Simulation summary

Zr2CoPtCu2Ga2 (space group P-4m2)
functional: MACE-MPA-0 (machine-learned potential)
remark: doubtful: it relaxed to a cell whose proportions differ from the given one's by over 8%
isotropic shear modulus μ (Hill approximation): 26.21 GPa
E_Hill: 74.41 GPa
elastic stiffness constant C11: 184.1 GPa
elastic stiffness constant C12: 122.6 GPa
elastic stiffness constant C13: 152.9 GPa
elastic stiffness constant C33: 168.3 GPa

Pd4Au5 (space group I4/mmm)
functional: GGA-PBEsol
formation enthalpy: -0.08 eV per atom

Mn6ZnSn (space group Pm)
functional: MACE-MPA-0 (machine-learned potential)
remark: doubtful
bulk modulus B: 83 GPa

Ru4Cu3Ag2 (space group Imm2), external pressure of 8 GPa
functional: TASK
density of states N(E) averaged over approximately EF ± 0.2 eV: 0.818 states/eV per atom

Al6AsP5 (space group Cm), ε_[001] = +2%, uniaxial
functional: r²SCAN
electron effective mass m*: 0.33 m0

Zr3Co2Ga3 (space group P-62m)
functional: PET-OMat-S (machine-learned potential)
bulk modulus B: 121 GPa

TiTaCr4 (space group F-43m)
functional: WC
remark: doubtful: it includes the strain energy of another functional's geometry
formation enthalpy: -0.13 eV per atom

MgRh4ZnGa2 (space group P4/mmm), P4/mmm-type order, 67% pairs of dissimilar atoms
functional: SOGGA
remark: doubtful: it includes the strain energy of another functional's geometry
total energy with respect to the P4/mmm configuration with 100% unlike-atom pairs: 13.34 meV/atom

ordered GaAs0.5Sb0.5 (space group R3m), (10-10) plane strained biaxially by -1%
functional: GGA-PBEsol
mean atomic volume: 25.3 Å³ per atom

CdHg4S2Se3 (space group Imm2)
functional: GGA-PBEsol
formation enthalpy: -0.26 eV per atom

KGaTe2 (space group I-42d), at the lattice parameters of AgGaTe2
functional: HSE
calculated bandgap: 2.84 eV

Zr5Pt4Au (space group P4/mmm)
functional: r²SCAN
mean atomic volume: 18.3 Å³ per atom

Ni3CuSn3 (space group Cm)
functional: LDA
density of states N(E) averaged over approximately EF ± 0.2 eV: 0.519 states/eV per atom

SnGeP4Te8 (space group C2/m), at the lattice parameters of SnGeAs4Te8
functional: HSE
remark: doubtful: a control may not isolate what it is meant to, or may not be quite as described
calculated direct band gap: 0.384 eV

NaGeBiTe3 (space group P3m1)
functional: HSE
formation enthalpy: -0.40 eV per atom

HfGeO4 (space group Cm)
functional: LAK
formation enthalpy: -2.79 eV per atom

MgGa2Se3Te (space group P1), P1-type order, 42% pairs of dissimilar atoms
functional: r²SCAN
electron effective mass m*: 0.23 m0

LuMnRuGe2 (space group I-4m2)
functional: MACE-MPA-0 (machine-learned potential)
remark: without LO-TO splitting
highest optical phonon frequency at Γ: 249 cm-1

PtCo3Ni (space group R3m)
functional: PET-OMat-S (machine-learned potential)
mean atomic volume: 12.1 Å³ per atom

Ni2In3 (space group P-3m1), ε_[0001] = -1.2%, uniaxial
functional: GGA-PBEsol
density of states N(E) averaged over approximately EF ± 0.2 eV: 0.341 states/eV per atom
axial stress under uniaxial loading (tensile positive): -2.204 GPa

NiMoO3 (space group R-3)
functional: LDA+U
remark: doubtful
net magnetization: 0.20 μ_B/atom

Pt4Cu5Al3 (space group P3m1)
functional: EAM (force field)
remark: without LO-TO splitting
highest optical phonon frequency at Γ: 298 cm-1

CTi2 (space group P-3m1), at the lattice parameters of CV2
functional: r²SCAN+SOC
calculated bandgap: 0.00 eV

ZrMn2Zn3 (space group P4/mmm), (001) plane strained biaxially by -3%
functional: rVV10+SOC
net magnetization: 0.00 μ_B/atom

RaAs2O6 (space group P-31m), under uniaxial strain of +2.4% in the [1-100] direction, other dimensions fixed
functional: GGA-PBEsol
E(ε) − E(0): 5.402 meV/atom
axial stress under uniaxial loading (tensile positive): 5.453 GPa

AgCu8 (space group P-31m)
functional: PET-OMat-S (machine-learned potential)
lowest optical phonon frequency at Γ (imaginary shown as negative): 80.39 cm-1

LaPd4Zn (space group F-43m)
functional: SevenNet-0 (machine-learned potential)
formation enthalpy: -0.59 eV per atom

NbWMoCo5 (space group Amm2)
functional: PET-OMat-S (machine-learned potential)
formation enthalpy: 0.00 eV per atom

YRh2GaGe (space group P4/nmm)
functional: HSE
remark: doubtful: it includes the strain energy of another functional's geometry
formation enthalpy: -1.06 eV per atom

CsNiO2 (space group Cmcm), spins ferromagnetic
functional: MS1
mean atomic volume: 22.5 Å³ per atom

Ti8Ir (space group I4/mmm)
functional: GGA-PBEsol
density of states N(E) averaged over approximately EF ± 0.2 eV: 1.708 states/eV per atom

MnPtCoGe (space group F-43m)
functional: GGA-PBEsol
density of states N(E) averaged over approximately EF ± 0.2 eV: 0.956 states/eV per atom
average band velocity magnitude at EF: 2.608 10⁵ m/s
spin polarization near the Fermi level: -54.10 %
largest atomic spin magnetic moment: 3.559 μB